Computed values

With r2SCAN+rVV10, we obtain for the nickel iridium telluride Ni2IrTe6 (space group C2/m, No. 12) an interband ε_2 at 0.5 eV of 69, an interband ε_2 at 0.75 eV of 47, an interband ε_2 at 1 eV of 38, an interband ε_2 at 1.25 eV of 35, an interband ε_2 at 1.5 eV of 30 and an interband ε_2 at 2 eV of 20. With DFT (r2SCAN), we obtain for Ba7Rh3 (space group P63mc) a mean atomic volume of 37.9 Å^3/atom. Calculations on the barium lutetium selenide BaLu2Se4 (space group Pnma, No. 62) with r2SCAN+rVV10 yield an electron effective mass of 0.44 m₀. Calculations on Ba6IrS2Br3 (space group C2/m, No. 12) with r2SCAN+rVV10 yield a minimum barium–iridium bond distance d_min of 2.98 Å, a minimum barium–sulfur bond distance d_min of 3.14 Å and a minimum barium–bromine bond distance d_min of 3.39 Å. With r2SCAN+rVV10, we obtain for C10H20CdN10O10 (space group P-1, No. 2) a ΔE_f of -0.55 eV atom⁻¹. Calculations on the calcium lanthanum selenide CaLa6Se8 (space group Fm-3m, No. 225) with r2SCAN+rVV10 yield an interband ε_2 at 3 eV of 0.89 and an interband ε_2 at 5 eV of 7.3. With DFT (r2SCAN), we obtain for intermetallic Pt3In2Sn2 (space group C2/m, No. 12) an optical reflectivity R at 450 nm of 50 %, an optical reflectivity R at 550 nm of 51 %, an optical reflectivity R at 633 nm of 58 % and an optical reflectivity R at 650 nm of 59 %. Calculations on intermetallic WIr2Zn2 (space group Cmmm, No. 65) with DFT (r2SCAN) yield a W 5d projected DOS at the Fermi level (states/eV per W atom) of 0.61, an Ir 5d projected DOS at the Fermi level (states/eV per Ir atom) of 0.37 and a Zn 3d projected DOS at the Fermi level (states/eV per Zn atom) of 0.008.